Q: What does r²SCAN+rVV10 give for Cu3P2S8 (space group P-3m1)?
A: The mean Bader basin volume (Cu) is 11.2 Å³, the mean Bader basin volume (P) is 10.0 Å³ and the mean Bader basin volume (S) is 27.1 Å³.